Calculations on Be_Co in B2 GaCo [No. 221] (substituted fraction x = 1/16) with PBEsol yield a lattice constant a of 2.842 Å, a mean distance from the doped site to its 8 nearest neighbours of 2.471 Å and a change in volume per atom of 0.197 %.
Calculations on K2TlGaF6 [R-3] with r2SCAN yield a lattice constant a of 6.395 Å and a lattice constant c of 14.54 Å.
Calculations on Ge_Ga in AlGa2In3As6 [No. 25] (substituted fraction x = 1/4) with r2SCAN yield a lattice constant a of 4.194 Å, a lattice constant b of 12.51 Å, a lattice constant c of 5.907 Å, a mean distance from the doped site to its 4 nearest neighbours of 2.528 Å and a change in volume per atom of 1.298 %.
With r2SCAN+D3(BJ), we obtain for Se_I in iodine monochloride (ICl) [No. 63] (substituted fraction x = 1/16) a lattice constant a of 6.813 Å, a lattice constant b of 4.850 Å, a lattice constant c of 8.301 Å, a mean distance from the doped site to its 2 nearest neighbours of 2.399 Å and a change in volume per atom of -1.163 %.
With r2SCAN, we obtain for Au2MgF8 [No. 14] a lattice constant a of 5.494 Å, a lattice constant b of 5.543 Å and a lattice constant c of 10.70 Å.
Calculations on chalcopyrite ZnSiP2 [I-42d] with PBEsol yield a lattice constant a of 5.358 Å and a lattice constant c of 10.46 Å. When it is measured, a = 5.399, c = 10.435 Å (chalcopyrite, single crystal, 298 K, mean of two crystals).
With r2SCAN, we obtain for Mo2Si5C7 [R3m] a lattice constant a of 3.099 Å and a lattice constant c of 55.67 Å.
With r2SCAN, we obtain for Au_Cu in CuZr4As [No. 124] (substituted fraction x = 1/4) a lattice constant a of 6.589 Å, a lattice constant c of 5.466 Å, a mean distance from the doped site to its 10 nearest neighbours of 2.844 Å and a change in volume per atom of 1.263 %.
With r2SCAN, we obtain for La2Sb [No. 129] a lattice constant a of 4.684 Å, a lattice constant c of 9.158 Å, a density of 6.604 g/cm³, a mean distance to the nearest neighbour of 3.321 Å and a shortest distance between two atoms of 3.312 Å. Measurements on La2Sb (I4/mmm) find a density of 6.87 g/cm³ (298 K, X-ray density).
Calculations on P substituting for O (site 2 of 5) in monoclinic Lu2O3 [C2/m] (1 in 18) with HSE06 yield a lattice constant a of 14.50 Å, a lattice constant b of 3.409 Å, a lattice constant c of 8.489 Å and a change in volume per atom of 5.243 %.
Calculations on AlIn5P6 [No. 5] with r2SCAN yield a lattice constant a of 13.03 Å, a lattice constant b of 5.831 Å and a lattice constant c of 8.247 Å.
With PBEsol, we obtain for Ni2PtFe [No. 139] a lattice constant a of 3.639 Å, a lattice constant c of 7.219 Å, a density of 12.80 g/cm³, a mean distance to the nearest neighbour of 2.563 Å and a shortest distance between two atoms of 2.563 Å.
With r2SCAN, we obtain for Ag2Pt3Ti [No. 10] a lattice constant a of 4.089 Å, a lattice constant b of 3.778 Å, a lattice constant c of 6.448 Å, a density of 14.92 g/cm³, a mean distance to the nearest neighbour of 2.739 Å and a mean distance from Ag to its 12 nearest neighbours of 2.831 Å.
Calculations on Au_Al in L21 AlFeCo2 (substituted fraction x = 1/8) with r2SCAN yield a lattice constant a of 5.700 Å, a mean distance from the doped site to its 8 nearest neighbours of 2.508 Å and a change in volume per atom of 2.370 %.
Calculations on La_Sr in PdSrSb [No. 109] (substituted fraction x = 1/10) with r2SCAN yield a lattice constant a of 4.509 Å, a lattice constant c of 15.93 Å, a mean distance from the doped site to its 12 nearest neighbours of 3.426 Å and a change in volume per atom of -0.553 %.
Calculations on Co_Fe (12-fold site) in ε-Al8Fe5 (substituted fraction x = 1/10) with r2SCAN yield a lattice constant a of 8.770 Å, a mean distance from the doped site to its 12 nearest neighbours of 2.580 Å and a change in volume per atom of -0.192 %.
Calculations on BaLi2CsBr5 [No. 123] with PBEsol yield a lattice constant a of 5.238 Å and a lattice constant c of 10.02 Å.
With r2SCAN, we obtain for Ni_Ru (site 1 of 3) in Ru3Ta2Si2 [No. 160] (substituted fraction x = 1/12) a lattice constant a of 4.219 Å, a lattice constant c of 20.64 Å, a mean distance from the doped site to its 11 nearest neighbours of 2.678 Å and a change in volume per atom of -0.954 %.
Calculations on Cs substituting for Rb in vacancy-ordered double perovskite Rb2PtCl6 [Fm-3m] (1 in 8) with r2SCAN yield a lattice constant a of 10.03 Å, a mean distance from the doped site to its 12 nearest neighbours of 3.598 Å and a change in volume per atom of 1.361 %.
Calculations on Sr_W in β-tungsten disilicide (substituted fraction x = 1/9) with r2SCAN yield a lattice constant a of 4.700 Å, a lattice constant c of 6.619 Å, a mean distance from the doped site to its 10 nearest neighbours of 2.764 Å and a change in volume per atom of 5.271 %.
With r2SCAN, we obtain for ordered LiNbSe1.5S0.5 [No. 156] a lattice constant a of 3.482 Å and a lattice constant c of 13.42 Å.
Calculations on S_P (site 3 of 6) in Ga4In3P6As [No. 44] (substituted fraction x = 1/12) with r2SCAN yield a lattice constant a of 4.023 Å, a lattice constant b of 4.045 Å, a lattice constant c of 39.61 Å, a mean distance from the doped site to its 4 nearest neighbours of 2.461 Å and a change in volume per atom of 0.704 %.
Calculations on SnGe7Si4 [Pm] with r2SCAN yield a lattice constant a of 6.933 Å, a lattice constant b of 4.005 Å and a lattice constant c of 9.807 Å.
Calculations on In_Zn in ZnMg2As2 [No. 156] (substituted fraction x = 1/6) with r2SCAN yield a lattice constant a of 4.183 Å, a lattice constant c of 6.764 Å, a mean distance from the doped site to its 7 nearest neighbours of 2.912 Å and a change in volume per atom of 2.704 %.
Calculations on ordered InP0.5As0.5 [No. 26] with HSE06 yield a lattice constant a of 4.235 Å, a lattice constant b of 7.339 Å, a lattice constant c of 6.952 Å, a density of 5.158 g/cm³, a mean distance to the nearest neighbour of 2.577 Å and a mean distance from In to its 4 nearest neighbours of 2.599 Å.
Calculations on Ga2YLa [No. 123] with r2SCAN yield a lattice constant a of 3.668 Å and a lattice constant c of 7.340 Å.
With r2SCAN, we obtain for Mn3C2 [No. 167] a lattice constant a of 4.991 Å, a lattice constant c of 13.31 Å, a density of 6.553 g/cm³, a mean distance to the nearest neighbour of 1.948 Å and a shortest distance between two atoms of 1.948 Å.
Calculations on Lu_Y (site 2 of 2) in Y4SrSe5 [No. 166] (6.25% Lu doping) with r2SCAN yield a lattice constant a of 4.135 Å, a lattice constant c of 50.51 Å, a mean distance from the doped site to its 6 nearest neighbours of 2.841 Å and a change in volume per atom of -0.418 %.
Calculations on InPd2Sr [No. 59] with r2SCAN yield a lattice constant a of 4.590 Å, a lattice constant b of 7.145 Å, a lattice constant c of 5.836 Å, a density of 7.206 g/cm³, a mean distance to the nearest neighbour of 2.812 Å and a mean distance from In to its 6 nearest neighbours of 2.720 Å.
With r2SCAN, we obtain for Hf_Sr in PdCoSr2N [No. 123] (substituted fraction x = 1/12) a lattice constant a of 5.287 Å, a lattice constant c of 3.502 Å, a mean distance from the doped site to its 2 nearest neighbours of 2.328 Å and a change in volume per atom of -2.900 %.
With r2SCAN, we obtain for Ni_Cu in chalcopyrite copper indium telluride (substituted fraction x = 1/10) a lattice constant a of 6.246 Å, a lattice constant c of 12.41 Å, a mean distance from the doped site to its 4 nearest neighbours of 2.544 Å and a change in volume per atom of -0.178 %.
With r2SCAN, we obtain for Ni_Co (next to 8 Si) in Co3MoSi5 [No. 119] (substituted fraction x = 1/12) a lattice constant a of 3.805 Å, a lattice constant c of 16.32 Å, a mean distance from the doped site to its 8 nearest neighbours of 2.341 Å and a change in volume per atom of 0.144 %.